Computed values

crystal & symmetry & system & functional & remark & result \\
\hline
Na3SmBr6 & R-3 & - & DFT (r2SCAN) & - & largest spin moment on one atom 4.965 μB \\
AlIn$_4$PSb$_4$ & Cm & Cd at the In position (Cd$_{\mathrm{In}}$) (site 2 of 4), 1/12 substitution & hybrid DFT (HSE06) & - & calculated widest gap near the Fermi level 0.679 eV; calculated gap between filled and empty levels 0.000 eV \\
In$_6$CPN & P$\bar{1}$ & - & hybrid DFT (HSE06) & doubtful: it includes the strain energy of another functional's geometry & energy of mixing from In6CN2 and In6CP2 in the C2/m structure 28.42 meV/atom \\
Ru2Si & Pnma & - & DFT (r2SCAN) & - & formation energy -0.40 eV per atom \\